Computed values

Formula	Symmetry	Method	Result
cesium germanium tribromide	P4/mmm	revM11	computed E_g 5.61 eV
HfZr2Pt2NiAl3	Amm2	PBEsol	atomic volume 16.7 Å³ per atom